First-principles data

LaGaOSe2 in Aem2 | r2SCAN | hole effective mass m$_h$* harmonically averaged over directions: 0.529 m_e
CsLuO2 in R-3m | SG4 | hole effective mass m$_h$* harmonically averaged over directions: 1.060 m_e
La$_2$Hf$_2$O$_7$ in C2/m | LDA+U (remark: doubtful) | hole effective mass m$_h$* harmonically averaged over directions: 1.611 m_e
SrHOBr in P63mc | r2SCAN | hole effective mass m$_h$* harmonically averaged over directions: 1.380 m_e
ZrSn2SSe5 in P3m1 | rVV10 | hole effective mass m$_h$* harmonically averaged over directions: 0.575 m_e | modulus of rigidity (Hill average): 18.21 GPa | Young's modulus (Voigt–Reuss–Hill average): 46.48 GPa | C$_{11}$: 101.5 GPa | C$_{12}$: 27.08 GPa
LaCu$_2$BiO$_2$S$_2$ in P4mm | r2SCAN (remark: doubtful) | hole effective mass m$_h$* harmonically averaged over directions: 1.513 m_e
CsSiTe3 in P-1 | HISS+SOC (remark: doubtful) | hole effective mass m$_h$* harmonically averaged over directions: 1.056 m_e
Li$_2$GaF$_5$ in P4/mmm | PBEsol+D3(BJ) (remark: doubtful) | hole effective mass m$_h$* harmonically averaged over directions: 2.595 m_e
KTlCu$_2$BrCl$_3$ in P1 | r2SCAN | hole effective mass m$_h$* harmonically averaged over directions: 1.803 m_e | largest normal-mode wavenumber at the simulation cell's Brillouin-zone center: 376.9 cm-1 | energy relative to the composition-weighted average of KTlCu$_2$Cl$_4$ and KTlCu$_2$Br$_4$ in their I222 forms: 2.906 meV/atom
Al2BP2As in P3m1 | PBEsol+D3(BJ) | hole effective mass m$_h$* harmonically averaged over directions: 0.275 m_e
Cs2BaCl4 in I4/mmm | PBEsol+D3(BJ) (remark: doubtful) | hole effective mass m$_h$* harmonically averaged over directions: 2.429 m_e
FrK$_3$Br$_4$ in Cmmm | r2SCAN (remark: doubtful) | hole effective mass m$_h$* harmonically averaged over directions: 1.467 m_e
AlB$_2$P$_2$Sb in P3m1 | PBEsol (remark: doubtful: the gap is so narrow that the bands may be inverted) | hole effective mass m$_h$* harmonically averaged over directions: 0.284 m_e
FrCuO$_2$ in Cmcm | PBEsol (remark: doubtful) | hole effective mass m$_h$* harmonically averaged over directions: 2.949 m_e
NaVOCl$_4$ in C2 | r2SCAN+D3(BJ) (remark: doubtful) | hole effective mass m$_h$* harmonically averaged over directions: 2.820 m_e
Sr$_2$HfSnO$_6$ in C2/m | TASK (remark: doubtful) | hole effective mass m$_h$* harmonically averaged over directions: 1.962 m_e
Mg$_2$SeTe in R$\bar{3}$m | r2SCAN | hole effective mass m$_h$* harmonically averaged over directions: 0.346 m_e
BaVBiO$_6$ in P312 | PBEsol+U (remark: doubtful) | hole effective mass m$_h$* harmonically averaged over directions: 2.128 m_e
BaB2HfO6 in R-3c | AM05 | hole effective mass m$_h$* harmonically averaged over directions: 4.133 m_e
CsKH$_2$ in R3m | r2SCAN | hole effective mass m$_h$* harmonically averaged over directions: 0.940 m_e
PCl$_2$Br in P1 | r2SCAN+D3(BJ) | hole effective mass m$_h$* harmonically averaged over directions: 0.769 m_e
Ba2BiSbO5 in P21 | HSE06 (remark: doubtful) | hole effective mass m$_h$* harmonically averaged over directions: 1.319 m_e
Mg3HgS4 in P-43m | GAM | hole effective mass m$_h$* harmonically averaged over directions: 0.614 m_e | modulus of rigidity (Hill average): 21.38 GPa | Young's modulus (Voigt–Reuss–Hill average): 56.37 GPa | C$_{11}$: 67.90 GPa | C$_{12}$: 43.69 GPa
GaNbO4 in P2/c | r2SCAN+rVV10 (remark: doubtful) | hole effective mass m$_h$* harmonically averaged over directions: 2.099 m_e